DFT results

We ran r²SCAN on SrBa3S4 (P4/mmm) and found that its hole effective mass mh* harmonically averaged over directions is 0.620 m₀. When delafossite LaCuO2 (R-3m) (+1% uniaxial strain along [11-20]) is calculated with LDA, the lowest Γ-point phonon frequency excluding acoustic modes (imaginary reported as negative) is 117.1 1/cm. We ran r²SCAN on Zr2Ti3Al (R-3m) (remark: doubtful) and found that its Drude plasma energy ħω_p along the c axis is 3.164 eV and its ρλ figure of merit for c-axis transport is 11.10 10⁻¹⁶ Ω m². We ran PBEsol on MgHgS2 (Pmc21) and found that its electron band mass is 0.16 m₀. When Nb3WO8 (Pm-3m) (+0.8% uniaxial strain along [111]) is calculated with r²SCAN+SOC, the electronic density of states near the Fermi level (within about 0.4 eV) is 1.081 states/eV per atom, the strain-induced change in total energy is 0.238 meV per atom and the uniaxial stress (+ tensile, − compressive) is 1.091 GPa. We ran r²SCAN on BaSr2CaTe4 (P2/m) ((100) in-plane biaxial strain of +1%) and found that its cell volume per atom is 38.5 A^3/atom. When Pd2In3 (P-3m1) is calculated with HSE06, the lowest Γ-point phonon frequency excluding acoustic modes (imaginary reported as negative) is 89.20 1/cm. We ran LDA on Rh2CoSb (I4/mmm) (remark: doubtful: it includes the strain energy of another functional's geometry) and found that its E_f is -0.13 eV per atom.